Q: What does r²SCAN+rVV10 give for the reaction O-H* + HfCp(NMe2)3 → O-Hf(C5H5)(NMe2)2* + HNMe2 (first ligand exchange) on hydroxylated monoclinic HfO2(-111), with 2.3 terminal OH and 2.3 bridging OH per nm² (1.31 nm² cell) (remark: this method missed its lab check on barriers; a barrierless path may exist; a higher saddle may lie on the way; a lower path may exist)?
A: The activation energy from the adsorbed state is 0.03 eV and the apparent barrier referenced to separated reactants is -1.30 eV.

Task: estimate the r²SCAN+rVV10 result for the reaction SiMe2(NMe2)2 → SiMe2(NMe2)* + NMe2* (SiMe2(NMe2)2 = bis(dimethylamino)dimethylsilane) on clean (0001) surface of cobalt (in-plane cell area 0.84 nm²) (remark: this method missed its lab check on barriers; crowded by its periodic images).
Answer: activation barrier from the adsorbed state 0.87 eV and transition-state energy referenced to the reactants at infinite separation -0.56 eV